DFT results

Compound & Symmetry & Functional & Result \\
\hline
P1 S1 & P2$_{1}$/c, #14 & HSE06 & calculated smallest direct band-gap energy E$_{g}$,dir 3.29 eV; calculated E$_{g}$^SOC 3.15 eV \\
Bi14 Cr1 O24 & P1, #1 & HSE06 & calculated smallest direct band-gap energy E$_{g}$,dir 3.24 eV; calculated E$_{g}$^SOC 3.19 eV; calculated smallest same-k valence-to-conduction gap with SOC 3.23 eV \\